DFT results

a-SiO2 slab with 4.1 surface OH per nm², reaction O-H* + HfCl4 → O-HfCl3* + HCl at a full inhibitor layer of tris(dimethylamino)(methyl)silane (bound by SiMe(NMe2)3 + H* → SiC5H15N2* + C2H7N; 1.4 per nm²), 1.45 nm² cell, gas at 10 Pa by transition-state theory on ωB97M-V//r²SCAN+rVV10 (remark: not checked against measurements; one patch of a glass that a learned potential made; the slab has a lower form; with estimated vibrations) → base-10 logarithm of the per-site net rate in s⁻¹ at 150 °C, assuming no competing reactions 1.7, base-10 logarithm of the per-site net rate in s⁻¹ at 250 °C, assuming no competing reactions 1.4, base-10 logarithm of the per-site net rate in s⁻¹ at 350 °C, assuming no competing reactions 1.2